Simulation summary

We ran DFT-LDA on trigonal ScTiPbN in P-3m1 (ordering with P-3m1 symmetry, 17% of pairs unlike) (remark: doubtful: it includes the strain energy of another functional's geometry) and found that its E_form is -1.4 eV per atom.

When triclinic C6H2B2Cl2Te4 in P-1 (at 2 gigapascals) is calculated with HSE06+D3, the theoretical Eg^dir is 2.749 eV and the mh* (harmonic average over directions) is 1.015 m0.

We ran r2SCAN+rVV10 on orthorhombic Ba4AgYO6 in Cmcm (at 20 gigapascals) and found that its theoretical E_gap is 1.6 eV.

We ran r2SCAN+SOC on LaRhAl4Si2 in P4/mmm and found that its cell volume per atom is 18 Å3/atom.

We ran r2SCAN meta-GGA on rhombohedral ordered Ta0.5Nb0.5Te2 in R3m and found that its electronic density of states near the Fermi level (within about 0.2 eV) is 0.702 states/eV per atom.

When LiPd2 in Fd-3m is calculated with DFT-LDA, the lowest Γ-point phonon frequency excluding acoustic modes (imaginary reported as negative) is 53.16 cm-1.

When tetragonal ordered Cs1.5Rb0.5Se in P-4m2 is calculated with DFT (PBEsol), the elastic constant C13 is 9.20 GPa, the elastic constant C33 is 23.80 GPa, the elastic constant C44 is 4.66 GPa, the VRH Poisson's ratio is 0.324, the polycrystalline longitudinal sound velocity is 2.366 km s⁻¹ and the shear sound speed (polycrystalline) is 1.206 km s⁻¹.

We ran SOGGA11 on monoclinic Co3Cu2Al in C2/m (remark: doubtful: it includes the strain energy of another functional's geometry) and found that its E_form is 0.0 eV per atom.